Simulation summary

Task: estimate the result of a mean-field microkinetic model on optB88-vdW//rev-vdW-DF2 (worse than guessing on published processes) for thermal ALD of iridium films on Ir(111) from IrCl(CO)3, with CH3OH as the second reactant (doses: 10 Pa for 2 s then 100 Pa for 10 s, with 5 s purges) (remark: this model missed its lab check; the model has no sink for the precursor's carbon, so any that stays limits growth; unlimited, CVD-like growth from an endless supply of gas, with solid C favoured).
Answer: net Ir growth per cycle (400 °C) 630 atoms/nm²